Calculated properties

formula; space group; system; method; remark; isotropic ⁶⁹Ga hyperfine coupling a [MHz]; axial ⁶⁹Ga hyperfine coupling b (A∥ = a + 2b) [MHz]
wurtzite GaN; P63mc; Cu on Ga's site, charge +1, spin 3/2, about C3v symmetry, nucleus: Ga with 4 N at 1.94 to 1.96 Å, 6.37 Å from the atom with the most spin, mean of 6 alike; hybrid DFT (HSE06); the isotropic part lacks core polarization; -2.44; 0.34